Computed values

Crystal, Space group, System, Theory, Remark, Formation energy [eV/atom]
TaNbPdS6, #8, -, optB88-vdW, doubtful: it includes the strain energy of another functional's geometry, -1.0
Y2Zr2BiSb, #63, -, DFT-r2SCAN, -, -0.8
HfZrS2Te2, P2/m, "sheet, 1 layer", r2SCAN+D3(BJ), -, -1.3
Co3Pd3HfGe4, #6, -, AM05, doubtful: it includes the strain energy of another functional's geometry, -0.4
RhB, #194, -, DFT (LDA), doubtful: it includes the strain energy of another functional's geometry, -0.4
Cu3AgCd2Si2Te8, #5, -, DFT-HSE06, -, -0.3
K3RbCdP2, #160, -, DFT-PBEsol, -, -0.3
HfZrTaSe6, Cm, -, r2SCAN+rVV10, -, -1.3
Sr2NH, #227, -, DFT (LDA), -, -0.9
Sb2Te5, #12, "freestanding sheet, 1 ML", MACE-MPA-0+D3(BJ) (machine-learned potential), -, 0.2
Ti2Pt3S5Se5, Cm, -, r2SCAN+D3(BJ), -, -0.8
Sr2P, #166, -, PET-MAD-S 1.6 (machine-learned potential), -, -1.1
Pt2Pd5, C2/m, -, PET-OMAD-S (machine-learned potential), -, 0.0
Ba3SnN, #194, -, DFT-r2SCAN, -, -0.7
In2BiTe, #63, -, SG4, doubtful: it includes the strain energy of another functional's geometry, 0.0
PbSn3Te4, #65, -, PET-OMAD-S (machine-learned potential), -, -0.3
Hf3Ni2Si4, C2/m, -, PET-OMat-S (machine-learned potential), -, -0.8
BaTiH4, #166, -, DFT-PBEsol, -, -0.3
CaLaGaS4, #11, -, WC, doubtful: it includes the strain energy of another functional's geometry, -1.7
TbAgTe2, P-421m, -, DFT-PBEsol, not the ground state, -0.9
Bi4Ge3O12, #220, -, SevenNet-l3i5 (machine-learned potential), -, -1.5
Sc3BiTe2, #71, -, DFT-PBEsol, -, -1.0
Sn2TiO4, P42/mbc, -, DFT-HSE06, doubtful: it includes the strain energy of another functional's geometry, -2.1
Co2NiPd2Si10, #71, -, WC, doubtful: it includes the strain energy of another functional's geometry, -0.4